crystal; case; theory; remark; ε(+1/0) − E_VBM, a-InGaZn₄O₇ [eV]
regular O atom (as a self-trapping site) near the interface of amorphous HfO2 on amorphous InGaZn4O7; 2.3 Å deep in the a-InGaZn₄O₇ layer measured from interface 2, bonded to 1 Ga, 1 In and 1 Zn; r²SCAN; "one site in one model; the same calculation in HSE06 missed its lab check"; 0.20